compound	space group	system	functional	remark	result
niobium copper silicide (Nb<sub>5</sub>Cu<sub>4</sub>Si<sub>4</sub>)	I4/m	-	r2SCAN meta-GGA	-	crystallographic density D<sub>x</sub> 7.42 g/cc; decomposition energy (negative if stable) -13 meV atom⁻¹; atomisation energy per atom 5.65 eV atom⁻¹; total density of states (TDOS) at E<sub>F</sub> 0.28 per eV per atom
manganese ruthenium silicide (MnRu<sub>3</sub>Si<sub>8</sub>)	C2/m	-	r2SCAN meta-GGA	-	ΔE<sub>f</sub> -0.48 eV atom⁻¹
CuMg2V2O8	P21/c	-	r2SCAN+U	the magnetic order is undecided	maximum magnetic moment on an individual atom 0.71 μB; net magnetization 0.08 T; magnetic energy difference ΔE = E<sub>other</sub> − E<sub>FM</sub> (lowest-energy other order) 0.0 meV per magnetic atom
anti-Ruddlesden-Popper Sr<sub>4</sub>Sb<sub>2</sub>O	-	-	r2SCAN+rVV10	-	theoretical energy band gap 1.29 eV
ZnBe3O4	I-42m	-	HSE06 hybrid DFT	-	theoretical energy band gap 6.37 eV
calcium zirconium arsenide (CaZrAs<sub>2</sub>)	R-3m	-	r2SCAN meta-GGA	-	net spin moment 0.00 μ_B/atom
Ag<sub>3</sub>Au<sub>3</sub>In intermetallic	P6<sub>3</sub>/m	(0001) surface	r2SCAN meta-GGA	-	surface energy 0.80 J m⁻²
Ag<sub>2</sub>AlBO<sub>4</sub>	I-4	-	derived from r2SCAN and from AFQMC on cohesion (with the RPA's size correction)	-	AFQMC cohesive energy density 0.4774 eV/Å³
Mn<sub>2</sub>Pd<sub>3</sub> intermetallic	Cmmm	(010) surface	r2SCAN meta-GGA	-	vacuum work function 4.43 eV
sibirskite (CaBO<sub>2</sub>(OH))	-	-	HSE06 hybrid DFT	-	HSE06 frequency of the strongest IR mode 2985 cm-1; integrated molar absorption coefficient of the strongest IR line at the HSE06 level 1556 km/mol per formula unit; HSE06 total integrated infrared absorption intensity per unit volume 92.73 km/mol per Å³; HSE06 IR intensity ratio I<sub>max</sub>/ΣI 26 %; HSE06 maximum zone-center phonon frequency without the non-analytical term correction 3080 cm-1
GdAlO3 perovskite	Pnma	(100) surface	r2SCAN meta-GGA	-	surface energy 1.66 J m⁻²
protactinium germanide (Pa<sub>3</sub>Ge)	Pm-3m	(100) surface	r2SCAN meta-GGA	-	surface energy 1.60 J m⁻²
murdochite-type Mg<sub>6</sub>MnO<sub>8</sub>(100) slab	-	-	r2SCAN meta-GGA	-	surface energy 1.14 J m⁻²
aluminium niobate	C2/m	-	r2SCAN meta-GGA	-	shear modulus μ 121 GPa; E 306 GPa
colquiriite-type LiCaFeF<sub>6</sub>	-	-	HSE06 hybrid DFT	-	theoretical energy band gap 5.42 eV
GePN<sub>3</sub>	Cc	-	r2SCAN meta-GGA	-	crystallographic density D<sub>x</sub> 4.03 g/cc; decomposition energy (negative if stable) 28 meV atom⁻¹; atomisation energy per atom 4.60 eV atom⁻¹
MnFe<sub>2</sub>Ga<sub>3</sub> intermetallic	C2/m	-	r2SCAN meta-GGA	-	ΔE<sub>f</sub> -0.15 eV atom⁻¹
IrSbTe	P2<sub>1</sub>3	-	HSE06 hybrid DFT	-	ΔE<sub>f</sub> -0.61 eV atom⁻¹
sodium indium oxide (NaInO)	C2/m	-	r2SCAN meta-GGA	-	ΔE<sub>f</sub> -1.14 eV atom⁻¹
BaInAlTe4	P4/nbm	-	r2SCAN+rVV10	-	theoretical energy band gap 1.30 eV
Ca<sub>4</sub>OCl<sub>6</sub>	P6<sub>3</sub>mc	-	HSE06 hybrid DFT	-	theoretical energy band gap 6.74 eV
CaNi<sub>5</sub> intermetallic	P6/mmm	(20-21) surface	r2SCAN meta-GGA	-	surface energy 1.80 J m⁻²
MgHgSn2As4	I-4	-	r2SCAN+rVV10	-	crystallographic density D<sub>x</sub> 5.71 g/cc; decomposition energy (negative if stable) 13 meV atom⁻¹; atomisation energy per atom 2.93 eV atom⁻¹
AgInTe2	I-42d	-	G0W0@r2SCAN (with r2SCAN's spin-orbit coupling added)	-	theoretical lowest direct G₀W₀ quasiparticle gap including SOC 0.81 eV; theoretical E<sub>g</sub>,dir − E<sub>g</sub> (G0W0+SOC) 0.00 eV
MnPd2	Pnma	(210) surface	r2SCAN meta-GGA	-	vacuum work function 4.66 eV
FeIr5	Cmmm	-	r2SCAN+DMFT at 600 K with a fixed double counting, paramagnetic	-	band gap of the paramagnetic state from DMFT 0.0 eV; ratio of the DMFT effective mass to the band mass 1.34; Sommerfeld constant per formula unit calculated within DMFT 18.6 mJ/(mol K²); DMFT instantaneous local magnetic moment 2.019 μB; local magnetic moment at long times in dynamical mean-field theory 0.81 μB
Gd<sub>3</sub>Pd<sub>4</sub>Zn<sub>4</sub> intermetallic	Immm	-	r2SCAN meta-GGA	-	maximum magnetic moment on an individual atom 7.11 μB; net magnetization 0.00 T; magnitude of the spin polarisation of the Fermi-level density of states 0.00 %; magnetic energy difference ΔE = E<sub>other</sub> − E<sub>FM</sub> (lowest-energy other order) -4 meV per magnetic atom
Ti<sub>6</sub>ON<sub>5</sub>	C2/m	-	PBEsol+DMFT at 600 K, paramagnetic	-	ratio of the DMFT effective mass to the band mass 1.23; Sommerfeld constant per formula unit calculated within DMFT 16.5 mJ/(mol K²); DMFT instantaneous local magnetic moment 1.445 μB; local magnetic moment at long times in dynamical mean-field theory 0.13 μB; band gap of the paramagnetic state from DMFT 0.0 eV
MnFeAl<sub>12</sub> intermetallic	Amm2	-	r2SCAN meta-GGA	-	atomic volume 14.9 Å^3/atom
CuGa<sub>2</sub>AsTe<sub>2</sub>	I-4m2	-	r2SCAN meta-GGA	-	net spin moment 0.00 μ_B/atom
MgCdGe<sub>2</sub>P<sub>4</sub>	I-4	-	r2SCAN meta-GGA	-	atomic volume 22.2 Å^3/atom
Fe3Co	P-6m2	-	PBEsol+DMFT at 600 K with a fixed double counting, paramagnetic	-	band gap of the paramagnetic state from DMFT 0.0 eV; ratio of the DMFT effective mass to the band mass 2.99; Sommerfeld constant per formula unit calculated within DMFT 62.0 mJ/(mol K²); highest DMFT-calculated instantaneous local moment along the quantization axis 2.30 μB; maximum single-axis long-lived local moment of the paramagnetic phase from DMFT 1.54 μB